Simulation summary

r2SCAN+rVV10 run on Si-rich a-SiN:H with 13 at.% H (Si52N56H16 model), reaction Si-Si + HCl → Si-Cl + H-Si of one molecule with one Si-Si bond, at one 2.43 Å bond picked for a low transition state, with the attacked Si bonded to 3 N and 1 Si, and the leaving Si to 1 H, 2 N and 1 Si at angles of 106°, 110° and 117° to the bond, with the molecule beside it, before it reacts (remark: the glass is a bond-switching model) finished: net Bader charge of the silicon atom under attack = 2.20 e, q_Bader(leaving Si) = 2.28 e, Bader effective charge of the Cl atom originating from the molecule = -0.43 e, Bader charge of the transferred hydrogen = 0.36 e
r2SCAN with HSE06 band edges run on ferroelectric lithium tantalate, Ag_Ta (remark: a further charge may be stable) finished: minimum stable charge q_min = -4 e
r2SCAN+rVV10 run on parallel WSi2N4 bilayer with the top layer sliding from AbBcBbA BcCaCcB to AbBcBbA CaAbAaC stacking, compressive normal stress of 1 GPa across the layers, letters run bottom to top, capital letters denote anions (remark: not checked against measurements) finished: FK-model line energy of a shear stacking boundary = 1.923 eV/nm, tensile domain wall energy (Frenkel-Kontorova model) = 3.205 eV/nm, Frenkel–Kontorova soliton width for a tensile wall = 10.81 nm
r2SCAN ΔSCF run on amorphous In-Ga-Zn oxide (In:Ga:Zn = 5:1:6), In atom (with a share of the trapped electrons; neighbours O at 2.10, 2.32, 2.35, 2.39 and 2.47 Å; nearest metal Zn at 2.72 Å; 2.86 Å from the defect) at interstitial H (charge -1; as a hydroxyl; nearest metals Zn at 2.6 Å, In at 2.7 Å, Ga at 2.8 Å, In at 2.9 Å and In at 2.9 Å) (remark: not checked against measurements; a learned potential made the glass; it may ionize in a larger cell; metals trap two of the electrons, and in HSE06 such forms are almost never as stable as charge +1; without the cell's charged background, about 0.2 eV higher per unit of positive charge) finished: E_B(In 3d) − ⟨E_B(In 3d, defect-free film)⟩ = -0.55 eV
r2SCAN on HSE06 geometries run on m-hafnium dioxide, Ba_Hf, charge -1, spin 1/2, about C1 symmetry, nucleus: O with 2 Hf at 2.00 to 2.06 Å, 1 O at 2.04 Å and 1 Ba at 2.45 Å, 2.04 Å from the atom with the most spin (remark: this charge is never the stable one) finished: C_Q(¹⁷O) = -6.07 MHz, Voronoi spin population of the atom = 0.421 electrons
r2SCAN+rVV10 with HSE06 band edges run on Mg3CdTe4 (P-43m), As_Mg, ordered phase of the alloy (remark: spin-orbit coupling matters here, and is left out; the host's gap may be too narrow) finished: (+1/0) donor level above the valence band = 1.66 eV, (+1/0) donor level below the conduction band = 1.10 eV, (0/−1) acceptor level above the valence band = 2.11 eV, (0/−1) acceptor level below the conduction band = 0.64 eV
transition-state theory on r2SCAN on r2SCAN+rVV10 geometries run on GeSe2 glass, one HF molecule (remark: not checked against measurements; a learned potential made the glass; may hold only below about 10^4 Pa; uncertain by an order of magnitude or more; a real film may be far more permeable; in some cells a lower path may be missing, or what the saddle joins is unconfirmed, or the top is approximate, as no saddle converged) finished: decadic logarithm of the gas permeability coefficient in mol/(m s Pa), low-concentration limit, 25 °C, median of 5 model cells = -17.1
r2SCAN with HSE06 band edges run on GaAl3P4 (P-43m), K on Ga's site, an ordered alloy finished: (+1/0) donor level above the valence band = 0.60 eV, (+1/0) donor level below the conduction band = 1.71 eV